Calculated properties

- adsorbate-free Rh (111) facet, surface Rh atom (bonded to 9 Rh, and to F of the adsorbate; level with the adsorbate-free surface's top heavy atom; one of 7 alike) beside the adsorbed product of the step MoF6 → MoF5* + F*, coverage 1.01 per nm²: PBEsol ΔSCF on r2SCAN+rVV10 geometries (remark: its lab check passed, but had no case like this; the product may have lower forms) core-level Rh 3d5/2 binding energy (from the Fermi level, calibrated to one measured line) 306.87 eV, core-level Rh 3d5/2 binding-energy shift (relative to the substrate's own line) -0.35 eV